Calculated properties

1. C₁₆H₁₄K₂N₆O₅ (space group C2, no. 5): DFT-r2SCAN powder SHG coefficient 0.46 pm/V, largest nonlinear optical coefficient d with fundamental and second harmonic polarised in the same direction 0.73 pm/V, Miller's delta 0.098 pm/V
2. AgRhS2 (space group P21/m): r²SCAN + SOC (remark: The undoped crystal's own electrons and holes change the coefficient by 10 μV/K or more up to 10¹⁸ per cm³ at 600 K and up to 10¹⁹ at 900 K, and the second set's often at heavier doping and lower temperature too. Those values, of which some even have their sign reversed, hang on the gap, and on giving electrons and holes the same relaxation time. r2SCAN usually makes a gap too narrow. HSE06 gives these bands a gap of 1.62 eV) undoped thermopower S at 600 K with relaxation time inversely proportional to the DOS -755 μV K⁻¹, undoped thermopower S at 900 K with relaxation time inversely proportional to the DOS -516 μV K⁻¹
3. ZnPSeS2 (space group C2/m), at 300 K: r²SCAN+rVV10 third-order force as a percentage of the second-order force for classical thermal displacements 16, percent of heat-carrying phonon scattering due to four-phonon processes 14, coherence contribution to lattice thermal conductivity in percent 14
4. Sb₄Se₃ (space group R3̄m, no. 166): r²SCAN+rVV10 average second-order on-site IFC of Sb atoms 88 N/m, average second-order on-site IFC of Se atoms 62 N/m
5. Cs₃OBr (space group P6₃/mmc, no. 194): r²SCAN+rVV10 vibrational free energy at 50 K 15 meV/atom, vibrational free energy at 100 K 4 meV/atom, vibrational free energy at 200 K -33 meV/atom, vibrational free energy at 298 K -81 meV/atom, vibrational free energy at 600 K -273 meV/atom, vibrational free energy at 1000 K -587 meV/atom
6. BaGeB₂O₆ (space group R3̄, no. 148), calculated at 600 K: DFT-r2SCAN third-order force as a percentage of the second-order force for classical thermal displacements 19, percent of heat-carrying phonon scattering due to four-phonon processes 18, coherence contribution to lattice thermal conductivity in percent 13
7. ordered Hf₀.₅Ti₀.₅S₂ (space group P2/m, no. 10), free carriers (electrons): HSE06 + SOC S (600 K, doping 1e+18 cm⁻³) -689 μV K⁻¹, S (600 K, doping 1e+19 cm⁻³) -491 μV K⁻¹, S (600 K, doping 1e+20 cm⁻³) -300 μV K⁻¹, S (600 K, doping 1e+21 cm⁻³) -140 μV K⁻¹
8. KLiYF5 (space group P21/c), at 300 K: DFT-r2SCAN 50% thermal conductivity accumulation frequency 49 cm-1, 90% thermal conductivity accumulation frequency 169 cm-1